DFT results

r2SCAN+D3(BJ) predicts that Ag substituting for Ta in double perovskite Sr2AlTaO6 (space group Fm-3m) (1 in 4) has a substitution energy of 13.66 eV.
SOGGA11 predicts that an Al atom occupying an In lattice site in tetragonal GaInCu2Te4 (space group I-42m, No. 121) (sublattice concentration 1/4) has a substitution energy of -0.57 eV.
r²SCAN gives O substituting for B in TiMoB4 (space group P6/mmm) (1 in 16) a substitution energy of 1.05 eV.
r2SCAN+rVV10 predicts that an In atom occupying a Ge lattice site (next to 4 Sn) in trigonal Sn5Ge7 (space group P3, No. 143) (sublattice concentration 1/21) has a substitution energy of 0.55 eV.
vdW-DF2 predicts that a Mo atom occupying an In lattice site (site 1 of 2) in InSb-IV (space group Cmcm, No. 63) (sublattice concentration 1/12) (remark: doubtful: it includes the strain energy of another functional's geometry) has a substitution energy of 2.58 eV.
TM gives Ca substituting for La in SrLaCu2Sb2 (space group P-3m1) (1 in 4) (remark: doubtful: it includes the strain energy of another functional's geometry) a substitution energy of 0.77 eV.
GGA-PBEsol gives a Pb atom occupying an In lattice site (site 3 of 3) in triclinic AlIn6PSb6 (space group P1, No. 1) (sublattice concentration 1/12) (remark: doubtful) a substitution energy of 0.88 eV.
mBEEF predicts that a Rh atom occupying a Si lattice site in α-FeSi2 (sublattice concentration 1/16) has a substitution energy of 0.13 eV.
PET-OMat-S (machine-learned potential) predicts that P substituting for Si in GeSiCSn (space group Pmc21) (1 in 8) has a substitution energy of 0.53 eV.
WC gives a Mg atom occupying an In lattice site in monoclinic GaInSSe (space group P2/m, No. 10) (sublattice concentration 1/8) (remark: doubtful: it includes the strain energy of another functional's geometry) a substitution energy of -0.29 eV.
PET-OMat-S (machine-learned potential) gives C substituting for N (next to 6 Hf) in Hf3ZrN4 (space group P-6m2) (1 in 16) a substitution energy of 1.69 eV.
r²SCAN predicts that a Br atom occupying a C lattice site in GaTi2C MAX phase (space group P63/mmc, No. 194) (sublattice concentration 1/8) (remark: doubtful) has a substitution energy of 3.89 eV.